First-principles data

When Hf(NMe2)4 adsorbed on amorphous InGaZnO4 with 6.9 OH per nm² (not dissociated, surface concentration 0.86E14 cm-2) is calculated with r2SCAN+rVV10 (remark: not checked against measurements; one small patch, and a learned potential made the glass; the surface is metastable, as it has a lower form), the adsorption energy, negative when adsorption is favourable is -2.72 eV.

We ran HSE06-D3(BJ)//r2SCAN+rVV10 on the etch step (*O)3SiF + HF(g) → (*O)2SiF2 + *OH (HF breaking the Si-O back bond) on hydroxylated α-cristobalite SiO2(101) with 4.9 single silanols per nm² (in-plane supercell area: 1.63 nm2) (remark: not checked against measurements) and found that its initial-state adsorption energy E_ads (negative values indicate binding) is -0.62 eV, its energy change from the separated reactants to the product is 0.22 eV and its energy of reaction at the most stable site found, referenced to the separated reactants is -0.32 eV.